Computed values

At the rev-vdW-DF2 level, Pt on P's site in free-standing monolayer phosphorene shows a favoured charge state q for EF in the middle of the gap of 0.00 e. At the hybrid DFT (HSE06) level, an adatom of Co on free-standing monolayer 1T-SnS2 (remark: a charge is only barely stable) shows a favoured charge state q for EF in the middle of the gap of 1 e, a most positive thermodynamically stable charge of 2 e and a lower end of the range of stable charges of 0.00 e. According to rev-vdW-DF2, an adsorbed nickel atom on a freestanding β-Sb monolayer has a favoured charge state q for EF in the middle of the gap of 0.00 e. At the rev-vdW-DF2 level, an adatom of Al on the S face of free-standing Janus 2H-MoSSe monolayer shows a favoured charge state q for EF in the middle of the gap of 1 e. According to dielectric-dependent range-separated hybrid r2SCAN, Ti_Mo in freestanding 1L MoS₂ (2H phase, biaxial strain ε = −2%) has a favoured charge state q for EF in the middle of the gap of -1 e, a most positive thermodynamically stable charge of 1 e and a lower end of the range of stable charges of -2 e. At the dielectric-dependent range-separated hybrid r2SCAN level, Ru substituting for B in free-standing single-layer h-BN shows a favoured charge state q for EF in the middle of the gap of 0.00 e, a most positive thermodynamically stable charge of 1 e and a lower end of the range of stable charges of -1 e. At the dielectric-dependent range-separated hybrid r2SCAN level, Al substitutional at the S site of freestanding single-layer 1T-HfS₂ (remark: a further charge may be stable) shows a favoured charge state q for EF in the middle of the gap of 2 e, a most positive thermodynamically stable charge of 2 e and a lower end of the range of stable charges of -1 e. According to dielectric-dependent range-separated hybrid r2SCAN, OH on S's site in free-standing monolayer SnS (puckered) has a favoured charge state q for EF in the middle of the gap of 1 e, a most positive thermodynamically stable charge of 1 e and a lower end of the range of stable charges of -1 e. At the dielectric-dependent range-separated hybrid r2SCAN level, a nearest-neighbor C_S–C_S pair on opposite sides of a free-standing 2H-WS₂ monolayer shows a favoured charge state q for EF in the middle of the gap of -1 e, a most positive thermodynamically stable charge of 1 e and a lower end of the range of stable charges of -2 e. According to r2SCAN+rVV10, an adatom of Pd on free-standing monolayer 1T-PtS2 has a favoured charge state q for EF in the middle of the gap of 0.00 e. At the rev-vdW-DF2 level, H-adatom-decorated Ru_W in isolated 1L 2H-WSe₂ shows a favoured charge state q for EF in the middle of the gap of 0.00 e. At the r2SCAN+rVV10 level, Cr at the W site of a free-standing 2H-phase Janus WSSe monolayer shows a favoured charge state q for EF in the middle of the gap of 0.00 e. At the dielectric-dependent range-separated hybrid r2SCAN level, V_Se–C_Se vacancy–substitution complex, coplanar, in isolated monolayer 2H-MoSe₂ (remark: a charge is only barely stable) shows a favoured charge state q for EF in the middle of the gap of 0.00 e, a most positive thermodynamically stable charge of 1 e and a lower end of the range of stable charges of -2 e. According to rev-vdW-DF2 with HSE06 band edges, Ptᵢ in B4 zinc oxide (chemical potentials referenced to the elemental phases) (remark: a lower state may be missing; not checked against measurements) has a favored charge state for the Fermi level at the gap center of 1 e. At the hybrid DFT (HSE06) level, Al on Ge's site in free-standing monolayer GeS (puckered) shows a favoured charge state q for EF in the middle of the gap of 0.00 e, a most positive thermodynamically stable charge of 1 e and a lower end of the range of stable charges of -1 e. According to hybrid DFT (HSE06), S_ad on free-standing ML InSe has a favoured charge state q for EF in the middle of the gap of 0.00 e and an only stable charge state of 0.00 e. According to dielectric-dependent range-separated hybrid r2SCAN, Fe on Mo's site beside a vacancy of Te in free-standing monolayer 2H-MoTe2 (remark: a charge is only barely stable) has a favoured charge state q for EF in the middle of the gap of 0.00 e, a most positive thermodynamically stable charge of 1 e and a lower end of the range of stable charges of -2 e. According to r2SCAN+rVV10, an interstitial of Mo within the atomic layer of free-standing single-layer MoSi₂N₄ has a favoured charge state q for EF in the middle of the gap of 0.00 e. At the dielectric-dependent range-separated hybrid r2SCAN level, Pt_ad on free-standing ML GaSe shows a favoured charge state q for EF in the middle of the gap of 0.00 e, a most positive thermodynamically stable charge of 1 e and a lower end of the range of stable charges of -2 e. At the dielectric-dependent range-separated hybrid r2SCAN level, In substitutional at the Se site of freestanding single-layer 1T-PtSe₂ shows a favoured charge state q for EF in the middle of the gap of 0.00 e, a most positive thermodynamically stable charge of 1 e and a lower end of the range of stable charges of -1 e.